{"formula": "Ca2CuO3", "sg": "Immm", "case": "-3% uniaxial strain along [100], other dimensions held", "xc": "optB88-vdW", "electronic DOS in a window of about ±0.2 eV centered on the Fermi energy [states/eV per atom]": 0.119}
{"formula": "trigonal GeGa₄STe₆", "sg": "P3̄m1", "xc": "TASK", "electronic DOS in a window of about ±0.4 eV centered on the Fermi energy [states/eV per atom]": 0.247}
{"formula": "monoclinic Rb₂NaCe₃S₆", "sg": "C2/m", "xc": "DFT (PBEsol)", "volumetric mass density [g/cm³]": 4.096, "average nearest-neighbor distance [Å]": 2.910, "unit-cell parameter a [Å]": 7.189, "lattice constant b [Å]": 12.45, "cell parameter along the c axis [Å]": 7.692, "conventional unit-cell parameter β [degrees]": 108.2}
{"formula": "MnGe4SSe4", "sg": "R3m", "xc": "HSE06 hybrid DFT", "remark": "not the ground state", "volume [Å3/atom]": 22.2}
{"formula": "Fr2AsOClF4", "sg": "I4mm", "xc": "optB86b-vdW", "remark": "doubtful: it includes the strain energy of another functional's geometry", "mixing enthalpy with respect to I4mm Fr₂AsOF₅ and I4mm Fr₂AsOCl₅ [meV/atom]": 28.77}
{"formula": "orthorhombic TiAuZnSi", "sg": "Pmmm", "xc": "SG4", "volume [Å3/atom]": 14.8}
{"formula": "NbPtGa", "sg": "F-43m", "xc": "r2SCAN meta-GGA", "volume [Å3/atom]": 18.2}
{"formula": "tetragonal Ca₂InSn", "sg": "P4/mmm", "xc": "OFR2", "formation energy from the elements [eV per atom]": -0.59}
{"formula": "rhombohedral Y₂In₂GaN₅", "sg": "R3̄m", "xc": "CHGNet 0.3.0 (machine-learned potential)", "remark": "without LO-TO splitting", "highest-frequency Γ mode without LO–TO splitting [cm⁻¹]": 507}
{"formula": "trigonal NbMoS₃Se", "sg": "P3m1", "case": "-0.75% axial strain in the [112̄0] direction", "xc": "HSEsol", "calculated Eg [eV]": 0.00}
{"formula": "VMoF6", "sg": "R-3", "case": "+1.5% uniaxial strain along [11-20]", "xc": "DFT (PBEsol)", "volume [Å3/atom]": 13.5}
{"formula": "cubic RuRhGaGe", "sg": "F4̄3m", "case": "at the lattice parameters of RuCoGaGe", "xc": "DFT (PBEsol)", "electronic DOS in a window of about ±0.2 eV centered on the Fermi energy [states/eV per atom]": 0.257, "average Fermi velocity [10⁵ m/s]": 4.093, "orientationally averaged unscreened plasma frequency [eV]": 4.419, "direction-averaged resistivity scaling figure of merit (ρ0λ) [10⁻¹⁶ Ω m²]": 19.36}